Compound; Symmetry; Functional; Average volume per atom [Å3/atom]
MgAg3Al; P21/c; r2SCAN; 17.0
monoclinic CsKAgI3; P2_1/m; r2SCAN+rVV10; 43.6
YbAg2Se2; P-3m1; r2SCAN; 22.9
C12H16ClN3O2S; P-1; r2SCAN+rVV10; 9.4
tetragonal MnCuAu2; P4/mmm; r2SCAN; 15.5
triclinic C14H12N2O3; P-1; r2SCAN+rVV10; 8.8
triclinic BaNbF6; P-1; r2SCAN; 14.7
La3RhGa3Si2; P-62m; r2SCAN; 21.9